According to r²SCAN+rVV10 shifted to the HSE06 gap, LaSeF in P63/mmc, #194 has a refractive index at long wavelengths of 2.20, an electronic permittivity of 4.86, a refractive index at 589 nm of 2.33, a birefringence at long wavelengths of 0.123, a birefringence at 589 nm of 0.139 and a Abbe number of 12.